CsNaSiF6 in P312
functional: r2SCAN meta-GGA
calculated bandgap: 7.49 eV

thallium cerium uranium sulfide (Tl2Ce2US6) in C2/m
functional: r²SCAN+rVV10
enthalpy of formation: -1.67 eV per atom

In15Sn4Bi in P4/mmm
functional: r2SCAN meta-GGA
shortest In–Sn distance: 3.27 Å
closest In–In contact distance: 3.28 Å
shortest In–Bi distance: 3.36 Å

intermetallic Cu5Au7Sn in Imm2
functional: r2SCAN meta-GGA
bare plasma frequency ωpl: 5.11 eV
rms electron group velocity at EF: 7.49 ×10⁵ m/s
bulk resistivity × electron mean free path: 15.1 ×10⁻¹⁶ Ω m²
minimum plasma frequency: 4.48 eV
largest principal plasma frequency: 5.49 eV
product of bulk resistivity and mean free path (ρ0λ) along the optimal axis: 13.3 ×10⁻¹⁶ Ω m²

iron(III) phosphite in P63/m
functional: HSE06 hybrid DFT
calculated bandgap: 4.17 eV

intermetallic Mn3RuRh12 in P4/mmm
functional: r2SCAN meta-GGA
3d orbital population per Mn atom (occupied states): 5.5
manganese 3d band centre (filled states only, Fermi level at zero): -2.79 eV
4d orbital population per Ru atom (occupied states): 7.1
ruthenium 4d band centre (filled states only, Fermi level at zero): -3.16 eV
4d orbital population per Rh atom (occupied states): 8.2
rhodium 4d band centre (filled states only, Fermi level at zero): -2.91 eV

intermetallic Mo2Rh3Pt3 in P-6m2
functional: r2SCAN meta-GGA
absorptive part of the interband relative permittivity at 3 eV: 30
absorptive part of the interband relative permittivity at 5 eV: 8.1

La4Bi2SbAs in P2/m
functional: r²SCAN+rVV10
L*: 66
a* (CIELAB colour): -1
yellowness (b*): -5
chroma C*: 5